Simulation summary

## Li2SrSe2 (P-3m1), (11-20) surface, 10.7 Å film
TPSS results
calculated band gap: 2.92 eV